polar orthorhombic (Pca21) ZrO2 with In on 6.25% of the cation sites and compensating vacancies on 1.56% of the O sites, biaxially strained (+2%) (111) film, single Zr30In2O63 SQS, coherent polarization reversal through the tetragonal structure / DFT (LDA) (remark: not checked against measurements; probably an upper bound) / ferroelectric switching barrier: 19.5 meV per formula unit